Calculated properties

Compound & Theory & Remark & Electron barrier [eV] & Hole barrier [eV] \\
\hline
Pd(100) deposited on CuRhO2(01-12) & r²SCAN+rVV10 with HSE06 band edges & this method failed a lab check: a barrier's change between two metals on one substrate & 1.24 & 1.06 \\
NbTe2(20-1) deposited on cubic ZnS(100) & r²SCAN+rVV10 with HSE06 band edges & this method failed a lab check: a barrier's change between two metals on one substrate & 2.55 & 0.851 \\